Computed values

## monoclinic HfO2 (P21/c), Nb on Hf's site next to interstitial F, charge -2, spin 1, about C1 symmetry
r2SCAN on HSE06 geometries results
integrated spin density summed over all F sites: 0.01 electrons
integrated spin density summed over all Hf sites: 0.14 electrons
integrated spin density summed over all Nb sites: 1.43 electrons
integrated spin density summed over all O sites: 0.43 electrons

## HfSiO4 (I41/amd), F on O's site next to a vacancy of O, charge 0, spin 1/2, about Cs symmetry
r2SCAN on HSE06 geometries results
remark: this charge is never the stable one
integrated spin density summed over all F sites: 0.06 electrons
integrated spin density summed over all Hf sites: 0.27 electrons
integrated spin density summed over all O sites: 0.24 electrons
integrated spin density summed over all Si sites: 0.43 electrons